{"formula": "transition structure for formation of Ta(CH3O)4Cl and Al(CH3O)Cl2 via gas-phase ligand exchange of Ta(CH3O)5 with AlCl3", "case": "singlet channel, step 1 out of 2", "xc": "ωB97X-D3(BJ)", "length of the Ta–O bond that is cleaved in the reaction [Å]": 2.14, "Ta-O MBO (bond broken on reaction)": 0.48, "length of the Al–Cl bond that is cleaved in the reaction [Å]": 2.12, "Al-Cl MBO (bond broken on reaction)": 1.06, "Ta-Cl bond distance (bond that forms during the reaction) [Å]": 3.78, "MBO of the Ta–Cl bond that forms in the reaction": 0.06}
{"formula": "MoC (molybdenum monocarbide)", "sg": "P-6m2", "case": "Ge interstitial (Ge_i)", "xc": "PBEsol on r2SCAN geometries", "remark": "not checked against measurements; it pushes an atom of C off its site", "dissolution energy of Ge, referenced to bulk Ge [eV]": 6.73}
{"formula": "HfS2", "sg": "P-3m1", "case": "cleavage on the (10-10) plane, 1T polytype, cut between atomic planes 1.05 Å apart, with S outermost on both sides", "xc": "optB88-vdW on rescaled r2SCAN+rVV10 geometries", "remark": "not checked against measurements; may depend on the slab's thickness", "Griffith work of fracture after relaxation in a 1×1 in-plane cell (both fracture surfaces together) [J m-2]": 1.628}
{"formula": "m-zirconia", "case": "Li dopant on a Zr site (Li_Zr), charge -2, spin 1/2, about C1 symmetry, nucleus: O with 3 Zr at 2.05 to 2.20 Å, 2.72 Å from the atom with the most spin", "xc": "PBEsol on HSE06 geometries", "remark": "this charge is never the stable one", "¹⁷O hyperfine coupling (Axx + Ayy + Azz)/3 [MHz]": -7.50, "¹⁷O dipolar hyperfine coupling T (A∥ = a_iso + 2T) [MHz]": -11.6, "Voronoi spin population of the atom [electrons]": 0.073}
{"formula": "Au (gold)", "sg": "Fm-3m", "case": "substitutional La impurity (La_Au)", "xc": "r2SCAN", "remark": "not checked against measurements", "dissolution energy of La, referenced to bulk La [eV]": -1.82}
{"formula": "AlFI* → AlI* + F* on the Al-terminated NiAl(100) surface", "xc": "rev-vdW-DF2", "r(Al···F) of the scissile bond in the transition structure [Å]": 3.53, "abs(ν_imag) at the TS, rigid slab [cm-1]": 81, "zero-point energy correction to the forward activation energy [eV]": -0.02}
{"formula": "α-cristobalite SiO2(101) with 4.9 single silanols per nm²", "case": "band of the umbrella of CH3 bonded to O (2 modes per cell) at the reacting site after the step O-H* + SiPh(OMe)3 → O-SiPh(OMe)2* + MeOH, 1.6 nm² cell", "xc": "rev-vdW-DF2", "remark": "not checked against measurements; the product may have lower forms", "infrared intensity per cell for polarization perpendicular to the surface [km/mol]": 0.8}
{"formula": "4H-silicon carbide", "sg": "P6_3mc", "case": "C vacancy complexed with the H interstitial (V_C–H_i), C(h) site, total magnetization 0 μ_B (q = +3) and 1 μ_B (q = +2), metastable structure at q = +3", "xc": "DD-r2SCAN", "remark": "one charge is never the lowest (negative U)", "(+3/+2) CTL above the VBM [eV]": 0.93, "(+3/+2) CTL below the CBM [eV]": 2.57}
{"formula": "SiO2 on Si0.75Ge0.25(001) strained to Si", "case": "Si dangling bond (backed by two Si and one Ge, a centre of the Pb family) with N in place of the Si near the interface, 0.9 Å into the Si0.75Ge0.25 from interface 1", "xc": "HSE06", "remark": "one site in one model; not checked against measurements", "passivation reaction energy (negative if exothermic) exchanging atoms with N2 molecules and Si (Fermi level at mid-gap of Si0.75Ge0.25) [eV]": -1.54}
{"formula": "gallium zinc oxide (amorphous, 1 Ga per 1 Zn)", "case": "Zn atom (bonded to 4 O; 3.72 Å from the defect) at an O vacancy holding one H (charge +1; as H on metal; the missing O was bonded to 2 Ga and 1 Zn; nearest metals Ga at 1.5 Å, Ga at 2.1 Å, Zn at 2.3 Å, Ga at 3.3 Å and Ga at 3.4 Å)", "xc": "r2SCAN", "remark": "such values missed their lab check; a learned potential made the glass", "⁶⁷Zn NQCC (C_Q) [MHz]": 16.2, "EFG asymmetry parameter η": 0.34}
{"formula": "a-InGaZnO4 cooled at a rate of 3 × 10¹² K/s", "case": "Zn atom (bonded to 4 O; 3.00 Å from the defect) at interstitial H (charge -1; as H on metal; nearest metals Zn at 1.6 Å, Ga at 1.7 Å, Zn at 3.0 Å, Ga at 3.2 Å and In at 3.3 Å)", "xc": "r2SCAN", "remark": "not checked against measurements; a learned potential made the glass; usually not the lowest form at this charge; without the cell's charged background, about 0.2 eV higher per unit of positive charge; with the core hole its sign may differ", "ΔEB(Zn 1s, initial state) with respect to the pristine-film Zn average [eV]": -0.08, "initial-state ΔBE(Zn 1s) vs. the same atom without the defect [eV]": -0.16}
{"formula": "rutile-phase GeO2 (space group P42/mnm) with 4.17% of the Ge atoms replaced by Sb (1.5×10²¹ cm⁻³)", "case": "periodic neutral impurities, r2SCAN lattice of the undoped host, spin-orbit coupling neglected", "xc": "HSE06 on r2SCAN geometries", "remark": "not checked against measurements", "ΔE_VBM (doped minus undoped, host cores aligned) [eV]": -0.072, "spectral weight retained by the valence band edge [%]": 99, "fraction of the valence band edge state on antimony [%]": 0.0, "ΔEC on doping (host-core aligned) [eV]": -0.265, "retained spectral weight at the conduction band minimum (CBM) [%]": 98, "Sb share of the CB edge [%]": 6.0}
{"formula": "Ta(N(CH3)2)4(NH3)* → Ta(N(CH3)2)4(NH2)* + H* on ε-TaN(10-11) (N-terminated)", "xc": "harmonic transition-state theory on rev-vdW-DF2", "remark": "this method missed its lab check on barriers", "log10(k1/s⁻¹), forward step, T = 200 °C": 9.5, "log10(k1/s⁻¹), forward step, T = 300 °C": 10.1, "log10(k1/s⁻¹), forward step, T = 400 °C": 10.6, "log10 kb (s⁻¹ per site, unit coverages) at 300 °C": -5.9}
{"formula": "gas-phase dissociation MnCp(CO)(PF3)⁻ → Mn(CO)(PF3)⁻ + Cp", "xc": "ωB97M-V//ωB97X-D3(BJ)", "remark": "not checked against measurements; the double hybrid and the other functionals disagree; spin-contaminated", "fragmentation energy at 0 K [eV]": 4.20}
{"formula": "second transition state in the aqueous cleavage of the Si-O bond of Si(OH)2-O in the ring Si(OH)2O(SiH2O) (a cluster model of strained SiO2) by F⁻ with NH4⁺", "case": "3 further explicit waters, etchant at 1 mol/L, its parts already together, associative path; at this point: Si-O breaks", "xc": "B3LYP-D4/C-PCM", "Si–O(leaving group) distance [Å]": 2.090, "imaginary frequency magnitude [cm-1]": 126}
{"formula": "(Sc, Mo):HfO2, antipolar orthorhombic Pbca, Sc/(all cations) = 6.25%, Mo/(all cations) = 3.12%", "case": "stress-free, Hf29Sc2MoO64 SQS supercell, one configuration", "xc": "LDA", "remark": "not checked against measurements", "total energy relative to the ferroelectric orthorhombic phase (Pca21) [meV per formula unit]": -16.4}